Calculated properties

Formula & Symmetry & Functional & Mass that the first step gives off as Se [%] \\
\hline
Cu$_3$AsSe$_2$S$_2$ & C2, No. 5 & r²SCAN & 6.5 \\